DFT results

* MgPbSnS3 in P3m1, (11-20) surface, 7.9 Å film: r2SCAN (remark: doubtful: it includes the strain energy of another functional's geometry) specific surface energy 0.21 J m-2
* Hf2ZrNbN3 in R3m, (11-20) surface, 4.8 Å film: BEEF-vdW (remark: doubtful: it includes the strain energy of another functional's geometry) specific surface energy 2.20 J m-2
* Zr2CoGe in P21/m, (001) surface, 13.7 Å film: MACE-MPA-0 (machine-learned potential) specific surface energy 1.69 J m-2
* AlNaSi (100) in #129, 6.2 Å film: PET-OMAD-S (machine-learned potential) specific surface energy 0.71 J m-2
* TiCoNi4Al4 in Cm, (010) surface, 4.1 Å film: PBEsol specific surface energy 1.95 J m-2
* PdRhBaSb2 (100) in #129, 7.0 Å film: PBEsol specific surface energy 0.86 J m-2
* NiFeB2 (010) in #11, 6.0 Å film: r2SCAN (remark: doubtful: it includes the strain energy of another functional's geometry) specific surface energy 2.77 J m-2
* Co3V (0001) in #194, 12.0 Å film: r2SCAN (remark: doubtful) specific surface energy 1.93 J m-2
* Cu2Ag7 (100) in #2, 14.4 Å film: MACE-MPA-0 (machine-learned potential) (remark: doubtful: a label or description may not fit the structure that was computed) specific surface energy 0.92 J m-2
* monoclinic HfO2 (110) in #14, 7.2 Å film: HSE12 (remark: doubtful: it includes the strain energy of another functional's geometry) specific surface energy 1.46 J m-2
* AlPt2CaGe (100) in #129, 4.1 Å film: rMS-RPBEl (remark: doubtful: it includes the strain energy of another functional's geometry) specific surface energy 1.04 J m-2
* SrScSb in P4/nmm, (100) surface, 11.3 Å film: PBEsol specific surface energy 0.85 J m-2
* wurtz-stannite ZnAg2SiS4 (010), 13.8 Å film: PBEsol specific surface energy 0.25 J m-2
* Be2SeTe (110) in #122, 5.7 Å film: SevenNet-l3i5 (machine-learned potential) specific surface energy 0.36 J m-2
* ZnAg2Sc (110) in #99, 9.4 Å film: PET-OMAD-S (machine-learned potential) specific surface energy 1.09 J m-2
* Ru2WV3 (010) in #65, 6.4 Å film: HSEsol (remark: doubtful: it includes the strain energy of another functional's geometry) specific surface energy 3.61 J m-2